DFT results

α-cristobalite SiO2(101) with 4.9 single silanols per nm², band of the rock of CH3 bonded to N (mixed with the rock of CH3 bonded to C; the lower in wavenumber of 2 such; 2 modes per cell) at the reacting site before the step O-Hf(NEtMe)(OH)2* + H2O → O-Hf(OH)3* + HNEtMe (earlier: Hf(NEtMe)4 binds at O-H and loses NEtMe as HNEtMe, then H2O replaces the grafted group's NEtMe with OH, releasing HNEtMe (twice)), 1.6 nm² cell by r2SCAN+rVV10 (remark: not checked against measurements) -> IR intensity per cell with the field normal to the surface 4.6 km/mol